Simulation summary

Crystal  Space group  Case  Theory  Result
orthorhombic OsCo$_5$Ga$_6$  No. 71  -  PET-OMat-S (machine-learned potential)  minimum optical phonon frequency ω$_{min}$ at the Γ point (imaginary modes negative) 92.28 cm⁻¹
monoclinic Rb$_2$NbBr$_6$  No. 12  -  MACE-MPA-0 (machine-learned potential)  minimum optical phonon frequency ω$_{min}$ at the Γ point (imaginary modes negative) 13.74 cm⁻¹
trigonal CsAgGeF$_6$  No. 149  -  PBEsol  minimum optical phonon frequency ω$_{min}$ at the Γ point (imaginary modes negative) 23.31 cm⁻¹; ε$_∞$ (isotropic average) 2.099; direction-averaged n(0) 1.449
tetragonal V$_7$Pt  No. 139  -  MACE-MPA-0 (machine-learned potential)  minimum optical phonon frequency ω$_{min}$ at the Γ point (imaginary modes negative) 123.5 cm⁻¹
hexagonal ordered NaCdGe$_{0.5}$Sn$_{0.5}$  No. 187  -  PBEsol+SOC  minimum optical phonon frequency ω$_{min}$ at the Γ point (imaginary modes negative) -40.19 cm⁻¹
orthorhombic ordered Cd$_{0.75}$Zn$_{0.25}$S$_{0.5}$Te$_{0.5}$  No. 25  -  Stillinger-Weber (force field)  minimum optical phonon frequency ω$_{min}$ at the Γ point (imaginary modes negative) 58.22 cm⁻¹
Ta2Ru4CuNi  P4/mmm  -  SevenNet-0 (machine-learned potential)  minimum optical phonon frequency ω$_{min}$ at the Γ point (imaginary modes negative) 59.19 cm⁻¹
Sc2AsSe  Pmmn  -  HSE06  minimum optical phonon frequency ω$_{min}$ at the Γ point (imaginary modes negative) 94.59 cm⁻¹
trigonal ordered CdBe$_2$Se$_{1.5}$Te$_{1.5}$  No. 156  -  r²SCAN  minimum optical phonon frequency ω$_{min}$ at the Γ point (imaginary modes negative) 25.93 cm⁻¹
tetragonal MgAu$_2$SnS$_4$  No. 121  -  PET-OMAD-S (machine-learned potential)  minimum optical phonon frequency ω$_{min}$ at the Γ point (imaginary modes negative) -33.14 cm⁻¹
CsNaTlBi  R3m  -  PBEsol  minimum optical phonon frequency ω$_{min}$ at the Γ point (imaginary modes negative) 36.36 cm⁻¹
CrNi2In  Pm-3m  -  MACE-MPA-0 (machine-learned potential)  minimum optical phonon frequency ω$_{min}$ at the Γ point (imaginary modes negative) 67.08 cm⁻¹
tetragonal Nb$_3$Pt$_5$  No. 123  -  PBEsol  minimum optical phonon frequency ω$_{min}$ at the Γ point (imaginary modes negative) 49.99 cm⁻¹
monoclinic C$_4$H$_{10}$Cl$_2$N$_6$O$_4$Zn  No. 14  at 4 GPa  PBEsol  minimum optical phonon frequency ω$_{min}$ at the Γ point (imaginary modes negative) 52.08 cm⁻¹; ε$_∞$ (isotropic average) 3.148; direction-averaged n(0) 1.774
monoclinic Sc$_3$Te$_2$Se$_2$  No. 12  -  PBEsol  minimum optical phonon frequency ω$_{min}$ at the Γ point (imaginary modes negative) 71.35 cm⁻¹
tetragonal TaPd$_5$Si  No. 123  -  PBEsol  minimum optical phonon frequency ω$_{min}$ at the Γ point (imaginary modes negative) 106.7 cm⁻¹